First-principles data

GGA-PBEsol predicts that Lu-doped wurtzite GaN with Lu on 8.33% of cation sites ((0001) film, equibiaxial strain +3%, one SQS realization (Ga$_{44}$Lu$_{4}$N$_{48}$), single polarization domain) (remark: not checked against measurements) has a piezoelectric constant e33 of 1.53 C/m², a piezoelectric constant e31 of -0.23 C/m², a piezoelectric constant e15 of -0.12 C/m² and a piezoelectric constant e31,f of a clamped film of -0.74 C/m². ωB97M-V//ωB97X-D3(BJ) predicts that the gas-phase dissociation PhNMe2⁺ → Ph⁺ + NMe2 (parent molecule: N,N-dimethylaniline) (remark: not checked against measurements) has a dissociation energy at 0 K of 4.96 eV.